Computed values

## NaAgSn2I6 (space group No. 146)
r2SCAN+rVV10 results
number of electrons in occupied 4d states per Ag atom: 9.9
occupied Ag 4d band centre relative to the VBM: -3.39 eV
number of electrons in occupied 5s states per Sn atom: 2.0
occupied Sn 5s band centre relative to the VBM: -6.01 eV
number of electrons in occupied 5p states per Sn atom: 1.7
number of electrons in occupied 5p states per I atom: 5.4

## NiGeTe (space group Pmn21)
DFT (r2SCAN) results
number of electrons in occupied 5s states per Te atom: 1.8
Te 5s-band center vs. E_F (occupied states): -12.00 eV
number of electrons in occupied 5p states per Te atom: 4.1
Te 5p-band center vs. E_F (occupied states): -3.85 eV